r2SCAN meta-GGA gives SmCuSi [P6_3/mmc, hexagonal] a DOS near EF (about ±0.4 eV) of 1.359 states/eV per atom, a near-EF spin polarization of 70.30 % and a maximum atom-resolved spin moment of 5.517 μ_B.

DFT (PBEsol) gives an Ag_Mg^× center in MgZrAuAg [F-43m, cubic] (calculated in a cell of 32 atoms) a DOS near EF (about ±0.4 eV) of 0.504 states/eV per atom.

r2SCAN+SOC gives a Ge_Pd center in cubic palladium diselenide (site fraction 1/8) a DOS near EF (about ±0.4 eV) of 0.556 states/eV per atom.

r2SCAN+rVV10 gives a V_Co^× center (next to 4 B, 4 Co, 4 Fe and 3 Ni) in Fe4Co3NiB4 [Amm2, orthorhombic] (calculated in a cell of 36 atoms) a DOS near EF (about ±0.4 eV) of 0.545 states/eV per atom, a near-EF spin polarization of -52.47 %, a total magnetic moment per cell of 39.97 μ_B and a maximum atom-resolved spin moment of 2.596 μ_B.

vdW-DF2 predicts that a B_i^× center in pašavaite (Pd3Pb2Te2) (calculated in a cell of 28 atoms) has a DOS near EF (about ±0.4 eV) of 0.337 states/eV per atom.

vdW-DF-cx gives an Ag_Au^× center (next to 6 Ba and 1 Pd) in Ba6PdAu2Ag [R3, rhombohedral] (calculated in a cell of 30 atoms) a DOS near EF (about ±0.4 eV) of 0.599 states/eV per atom.

DFT (PBEsol) gives In3BN4 [P-43m] a DOS near EF (about ±0.4 eV) of 0.080 states/eV per atom.

HSE06 hybrid DFT gives IrCo2Al3 [P4/mmm, tetragonal] a DOS near EF (about ±0.4 eV) of 0.221 states/eV per atom, a near-EF spin polarization of 14.28 % and a maximum atom-resolved spin moment of 0.826 μ_B.

DFT (PBEsol) gives a V_O^× center in Ba4GaO [Pmn2_1, orthorhombic] (calculated in a cell of 24 atoms) a DOS near EF (about ±0.4 eV) of 0.982 states/eV per atom.

DFT-LDA predicts that a neutral Mn-on-Te antisite in MnTe2 [Cmcm] (24-atom cell) has a DOS near EF (about ±0.4 eV) of 0.450 states/eV per atom, a near-EF spin polarization of -5.85 %, a total magnetic moment per cell of 4.015 μ_B and a maximum atom-resolved spin moment of 3.992 μ_B.

SOGGA gives a V_Mn^× center in Ti2Mn3Si [P6_3/mmc, hexagonal] (calculated in a cell of 36 atoms) a DOS near EF (about ±0.4 eV) of 1.119 states/eV per atom.

BEEF-vdW predicts that Au substituting for Pd (next to 6 Pd, 1 Pt and 5 Sb) in PtPd3Sb [C2/m] (1 in 18) has a DOS near EF (about ±0.4 eV) of 0.622 states/eV per atom.

DFT (PBEsol) predicts that NbW2C3 [P-6m2] has a DOS near EF (about ±0.4 eV) of 0.380 states/eV per atom.

r2SCAN+SOC gives Ca substituting for Sr (3-fold site) in Sr5As3 [P63/mcm] (1 in 20) a DOS near EF (about ±0.4 eV) of 0.245 states/eV per atom.

HSE06 hybrid DFT gives a V_Rb^× center (next to 6 O and 3 Pt) in Rb2PdPtO4 [Pm, monoclinic] (calculated in a cell of 32 atoms) (remark: doubtful: the average over energy may be far from the value at the Fermi level itself, and can even change the other way) a DOS near EF (about ±0.4 eV) of 0.386 states/eV per atom.

HSE12s predicts that a Ni_Pd center in Pd2B [Pnnm, orthorhombic] (6.25% Ni doping) has a DOS near EF (about ±0.4 eV) of 0.205 states/eV per atom.

DFT (PBEsol) predicts that VCuAu [Ama2, orthorhombic] has a DOS near EF (about ±0.4 eV) of 0.954 states/eV per atom.

DFT (PBEsol) gives a N_i^× center in FeIr4ZnGa2 [P4/mmm, tetragonal] (calculated in a cell of 32 atoms) a DOS near EF (about ±0.4 eV) of 0.468 states/eV per atom, a near-EF spin polarization of -22.00 %, a total magnetic moment per cell of 15.55 μ_B and a maximum atom-resolved spin moment of 3.139 μ_B.

DFT-LDA predicts that a V_Au^× center in PtAu [P4/nmm, tetragonal] (calculated in a cell of 36 atoms) has a DOS near EF (about ±0.4 eV) of 0.926 states/eV per atom.

HSE06 hybrid DFT predicts that a Ga_In center in Ag3In [C2/m, monoclinic] (site fraction 1/8) has a DOS near EF (about ±0.4 eV) of 0.272 states/eV per atom.

HSE06 hybrid DFT gives a Nb_W center (next to 6 Mo and 2 W) in W5Mo7 [C2/m, monoclinic] (site fraction 1/15) (remark: doubtful) a DOS near EF (about ±0.4 eV) of 0.386 states/eV per atom.

r2SCAN meta-GGA gives Ti3NbMo5 [Imm2, orthorhombic] a DOS near EF (about ±0.4 eV) of 1.016 states/eV per atom and a formation energy referenced to the I4/mmm phases of Nb4Mo5 and Ti4Mo5 of 3.327 meV per atom.

r2SCAN meta-GGA predicts that Ag4Ga3 [Fmm2, orthorhombic] has a DOS near EF (about ±0.4 eV) of 0.321 states/eV per atom.

r2SCAN meta-GGA predicts that Au5GaSn4 [P1] has a DOS near EF (about ±0.4 eV) of 0.384 states/eV per atom.

r2SCAN+D3(BJ) predicts that a v_S^× center (site 1 of 3) in VSnS3Te [P3m1, trigonal] (calculated in a cell of 24 atoms) (remark: doubtful: the cell, or its vacuum, may be too small for this result) has a DOS near EF (about ±0.4 eV) of 0.325 states/eV per atom, a near-EF spin polarization of 21.50 %, a total magnetic moment per cell of 3.988 μ_B and a maximum atom-resolved spin moment of 1.682 μ_B.

OFR2 gives a Cl_O center in ruthenium trioxide [P6_322, hexagonal] (site fraction 1/18) a DOS near EF (about ±0.4 eV) of 0.508 states/eV per atom.

r2SCAN meta-GGA gives a Co_Pt center in PtNi3CuAl3 [P4mm, tetragonal] (site fraction 1/4) a DOS near EF (about ±0.4 eV) of 0.445 states/eV per atom.

r2SCAN+SOC predicts that V substituting for Mo (next to 8 Mo and 4 Ni) in Mo6PtNi [P4/mmm] (1 in 24) has a DOS near EF (about ±0.4 eV) of 0.896 states/eV per atom.

DFT (PBEsol) predicts that a H_i^× center in MgScRh4 [F-43m, cubic] (calculated in a cell of 24 atoms) has a DOS near EF (about ±0.4 eV) of 0.758 states/eV per atom.

HISS predicts that a V_Cr^× center (site 2 of 2) in MoCrC2 [P-3m1, trigonal] (calculated in a cell of 32 atoms) has a DOS near EF (about ±0.4 eV) of 0.349 states/eV per atom.

AM05 gives a Ta_V center in Mg2VRh5B2 [P4/mbm, tetragonal] (site fraction 1/4) a DOS near EF (about ±0.4 eV) of 0.404 states/eV per atom, a near-EF spin polarization of 16.13 %, a total magnetic moment per cell of 1.551 μ_B and a maximum atom-resolved spin moment of 0.572 μ_B.

vdW-DF-C09 gives Pt5Cu6Zn [Immm, orthorhombic] (remark: doubtful: the average over energy may be far from the value at the Fermi level itself, and can even change the other way) a DOS near EF (about ±0.4 eV) of 0.621 states/eV per atom.